First-principles data

Task: estimate the GGA-PBE result for SrLa4Y5 [P-6m2].
Answer: D_calc 5.04 g cm⁻³, decomposition energy ΔE_d (compound minus competing phases) 34 meV atom⁻¹, cohesive energy 3.92 eV atom⁻¹ and electronic DOS g(E_F) 1.54 per eV per atom